{"formula": "Ni2CoSn", "sg": "F-43m", "xc": "PBEsol", "atomic volume [Å^3/atom]": 12.4}
{"formula": "monoclinic thallium yttrium bismuth sulfide Tl2YBiS4", "sg": "P2/m, No. 10", "xc": "PBEsol", "remark": "doubtful", "mean high-frequency relative permittivity": 10.84, "directionally averaged long-wavelength refractive index": 3.292}
{"formula": "cubic intermetallic Zr3Ga", "sg": "Pm-3m, No. 221", "xc": "SevenNet-0 (machine-learned potential)", "polycrystalline longitudinal sound velocity [km s⁻¹]": 4.191, "shear sound speed (polycrystalline) [km s⁻¹]": 1.449, "elastic Debye temperature θD [K]": 178.5}
{"formula": "rhombohedral CdTlN3O6", "sg": "R3, No. 146", "xc": "HSE06", "remark": "doubtful", "hole effective mass (harmonic mean over directions) [m_0]": 1.444}
{"formula": "tetragonal intermetallic FeAg8", "sg": "I4/mmm, No. 139", "xc": "SevenNet-0 (machine-learned potential)", "K0 [GPa]": 94}
{"formula": "orthorhombic Cs2AgAuCl5F", "sg": "Fmm2, No. 42", "xc": "HSE06", "calculated band gap [eV]": 2.09}
{"formula": "tetragonal manganese iron silicide MnFe2Si", "sg": "P42/mmc, No. 131", "xc": "PBEsol+DMFT", "calculated band gap [eV]": 0.00}
{"formula": "rhombohedral NaLiGeTeO6", "sg": "R3, No. 146", "case": "+2% (0001) biaxial strain, out-of-plane dimension fixed", "xc": "HSE06", "me* [m_0]": 0.46}
{"formula": "tetragonal intermetallic CoCuAl", "sg": "I4mm, No. 107", "case": "uniaxial strain ∥ [100]: -1.5%", "xc": "WC", "DOS within ~0.2 eV of EF [states/eV per atom]": 0.500, "average Fermi velocity [10⁵ m/s]": 3.791}
{"formula": "Ru2Al3", "sg": "I4/mmm", "case": "+1.5% uniaxial strain along [100], other dimensions held", "xc": "rSCAN", "calculated band gap [eV]": 0.00}
{"formula": "rhombohedral InGa6As3Sb4", "sg": "R3m, No. 160", "case": "biaxial ε∥ = -3%, (0001) plane", "xc": "PBEsol", "E_strain [meV atom⁻¹]": 19.80, "mean in-plane stress (negative in compression) [GPa]": -4.001}
{"formula": "monoclinic InAl3As2P2", "sg": "Pm, No. 6", "xc": "r2SCAN", "hole effective mass (harmonic mean over directions) [m_0]": 0.295}
{"formula": "tetragonal intermetallic Ru3Mo4", "sg": "I4/mmm, No. 139", "case": "in the W3Mo4 lattice", "xc": "r2SCAN", "C33 [GPa]": 228.4, "C44 [GPa]": 70.38, "νH": 0.370, "polycrystalline longitudinal sound velocity [km s⁻¹]": 5.201, "shear sound speed (polycrystalline) [km s⁻¹]": 2.363, "elastic Debye temperature θD [K]": 316.4}
{"formula": "orthorhombic lanthanum indium mercury sulfide LaInHgS3", "sg": "Cmcm, No. 63", "xc": "PET-OMat-S (machine-learned potential)", "VRH shear modulus G [GPa]": 8.40, "Hill Young's modulus EH [GPa]": 20.79, "νH": 0.238, "polycrystalline longitudinal sound velocity [km s⁻¹]": 2.198, "shear sound speed (polycrystalline) [km s⁻¹]": 1.289, "elastic Debye temperature θD [K]": 136.7}
{"formula": "Mn2ReAl5", "sg": "Amm2", "xc": "LDA", "DOS within ~0.4 eV of EF [states/eV per atom]": 0.605, "spin polarization near EF [%]": -10.45, "maximum local spin moment [Bohr magnetons]": 2.273}
{"formula": "In5Ga3Se7S", "sg": "P3m1", "xc": "optB88-vdW", "me* [m_0]": 0.14}